Simulation summary

crystal, space group, case, method, remark, result
the reaction Ir(CH2CHCHCH2)(Cp)* → Ir(cyclo[CCHCHCHCH])(CH2CHCHCH2)* + H* on Ir(211) precovered with 5.5 H per nm², -, 1.82 nm² cell, r2SCAN+rVV10//rev-vdW-DF2, the same calculation in rev-vdW-DF2 missed its lab check on clean surfaces' barriers, "activation energy from the adsorbed reactant 0.53 eV; transition-state level on the energy profile, with the gas-phase reactant as zero -3.32 eV; change in transition-state energy from the clean surface, with both energies relative to the gas 1.49 eV"
"GaAs (110) (clean surface, in-plane strain +3.0%)", -, "reaction Ga(CH3)3(g) → Ga(CH3)2* + CH3* (dissociative adsorption; Ga(CH3)2 goes to the As atom and CH3 to the Ga atom) at two bonded surface atoms (bare Ga and bare As), 1.44 nm² cell", HSE06-D3(BJ)//r2SCAN+rVV10, not checked against measurements, E_ads before reaction (negative = bound) -1.11 eV; reaction energy relative to the separated reactants -1.67 eV
gas-phase dissociative electron attachment e⁻ + CoCp(NCMe) → Co(NCMe) + Cp⁻, -, NCMe: acetonitrile, r2SCAN-D4//ωB97X-D3(BJ), not checked against measurements; a ground state's spin is unsure, minimum energy thermochemically required for the reaction at 0 K 2.30 eV
reaction Rh(MeCp)(chd)* → Rh(cyclo[CH2CHCHCHCHCH])(MeCp)* + H* on Rh(211) precovered with 7.3 CO per nm², -, "1.78 nm² cell, chd: 1,3-cyclohexadiene", optB88-vdW//rev-vdW-DF2, "the same calculation in rev-vdW-DF2 missed its lab check on clean surfaces' barriers; the barrier may be too low, as DFT didn't follow the whole path", "activation energy from the adsorbed reactant 0.79 eV; transition-state level on the energy profile, with the gas-phase reactant as zero -1.77 eV"
wurtzite BeO, P63mc, "interstitial B, charge +3, no free-carrier scattering, 1e20 defects/cm³, averaged over directions", PBEsol (partly with r2SCAN force constants) + T-matrix and Boltzmann transport, the same calculation in r2SCAN missed its lab check on dopants that give free carriers; the defect's scattering is probably a little low, phononic thermal conductivity k_ph at 200 K 250 W m⁻¹ K⁻¹; phononic thermal conductivity k_ph at 400 K 123 W m⁻¹ K⁻¹; phononic thermal conductivity k_ph at 600 K 88.5 W m⁻¹ K⁻¹
N₂ adsorbate on the clean (100) surface of copper, -, "coverage 0.99 per nm², intact", r2SCAN+rVV10, this method missed its lab check, E_ad (negative values indicate attraction to the surface) -0.27 eV
"aqueous cleavage of the Si-Ge bond of Si(OH)-Ge at a corner of a ten-atom cage cut from silicon and capped with H, as on a (111) face, with Si elsewhere (a cluster model of SiGe) by HF2⁻", -, "3 further explicit waters, etchant at 1 mol/L, associative path", PBE0-D3(BJ)/SMD//B3LYP-D4, "this method missed its lab check; rough, as its top isn't a saddle; ωB97M-V's barriers for Ge and SiGe are far above those from measured etch rates", largest free energy barrier at 25 °C measured from the reactants or any preceding minimum 64.8 kJ mol⁻¹; log10 of the reaction rate per bond in 1/s from the Eyring equation at 25 °C with 1 M etchant 1.4
unsupported (111) nanosheet comprising 6 cationic layers of m-HfO₂ (P21/c), -, "bare, doped with 2 N for O and 1 O vacancy per 49 Å² cell, dopants in the middle layers", PBEsol on r2SCAN+rVV10 geometries, not checked against measurements, N dopant formation energy with NH₃ as the source and H₂O as the sink 3.012 eV per N; magnitude of the doping-induced change in the vacuum-level step 0.02 eV
m-ZrO₂, -, "gold substitutional on zirconium, charge -2, spin 1/2, about C1 symmetry, nucleus: O with 2 Zr at 1.98 to 2.12 Å and 1 Au at 2.06 Å, 2.06 Å from the atom with the most spin", HSE06, -, Fermi contact hyperfine coupling a_iso of ¹⁷O -60.4 MHz; ¹⁷O dipolar hyperfine coupling T (A∥ = a_iso + 2T) -14.6 MHz; nuclear quadrupole coupling constant of ¹⁷O -4.10 MHz; asymmetry of the EFG tensor 0.29; net spin within the atom's Voronoi cell 0.090 electrons; N_s↑ − N_s↓ in the atom's PAW sphere 0.007 electrons
zinc-blende SiGe, F-43m, "Ni on Si's site, an ordered alloy, charge -2, spin 1, about C3v symmetry, nucleus: Ni with 4 Ge at 2.33 Å, part of the defect and with the most spin", PBEsol on HSE06 geometries, "transition-metal guests' couplings missed their lab check; not a gapped ground state in this method; much of the isotropic part may be the PAW potential's error; the orbital term is left out, and may be large", isotropic ⁶¹Ni hyperfine interaction 7.36 MHz
diffusion of the pair of substitutional S and a vacancy on Ni sites along the Σ5 (310)[001] symmetric tilt grain boundary in fluorite NiSi2, -, -, PBEsol, "not checked against measurements; a path might leave an antisite behind; the defect's lowest form includes an antisite, and might come apart; a lower path may exist", "minimum migration barrier over directions, relative to the bulk value 0.32 eV; migration barrier in the easiest direction minus the bulk's, plus the segregation energy -2.33 eV"
the reaction Al(CH3CH(CH2)CH3)(MeCp)* → Al(MeCp)* + CH3CH(CH2)CH3* on Al-terminated D023-ZrAl3(110), -, -, harmonic transition-state theory on rev-vdW-DF2, this method missed its lab check on barriers; the saddle has no imaginary mode on a rigid slab, log10(k_f/s⁻¹) at 200 °C 10.6; log10(k_f/s⁻¹) at 300 °C 10.8; log10(k_f/s⁻¹) at 400 °C 11.0; log10 of the backward rate constant in site⁻¹ s⁻¹ at 300 °C and unit coverages 8.9
the gas-phase protolysis GeCl(NH2)3 + NH3 → Ge(NH2)4 + HCl, -, -, transition-state theory with Eckart tunneling on ωB97M-V//ωB97X-D3(BJ), this method missed its lab check on rates, log10 of the reaction efficiency k/k_coll at 100 °C in the high-pressure limit -10.1; log10 of the reaction efficiency k/k_coll at 200 °C in the high-pressure limit -8.3; log10 of the reaction efficiency k/k_coll at 300 °C in the high-pressure limit -7.5; log10 of the reaction efficiency k/k_coll at 400 °C in the high-pressure limit -7.0
rock salt PbSe, Fm3̄m, interstitial manganese, r2SCAN+rVV10, -, Bader charge on Mn for defect charge state q = +2 1.02 e
beta-Ga₂O₃, -, "interstitial hydrogen complexed with an oxygen interstitial, net spin 1 μB at charge 0 and 0 μB at charge -1, in a metastable form at charge -1", HSE06, one charge is never the lowest (negative U), acceptor ionization energy (0/-1) 2.45 eV; E_CBM - E(0/-1) 1.76 eV
orthorhombic GeSe, -, "scandium substitutional on germanium, in the growth that favours it most, with chemical potentials relative to the elements of -4.28 eV for Sc and 0 eV for Ge", r2SCAN+rVV10 with HSE06 band edges, not checked against measurements, defect formation energy at the valence band maximum (q = +1) 0.86 eV; defect formation energy at the valence band maximum (q = 0) 2.20 eV; defect formation energy at the valence band maximum (q = -1) 3.31 eV; midgap formation energy 1.54 eV